DFT results

When IrCu2 (I4/mmm) (-0.5% biaxial strain in the (110) plane) is calculated with DFT-PBEsol, the N(E) within ~0.2 eV of EF is 0.904 states/eV per atom, the mean magnitude of the group velocity on the Fermi surface is 3.722 10⁵ m/s and the total energy per atom referenced to zero strain is 0.776 meV atom⁻¹.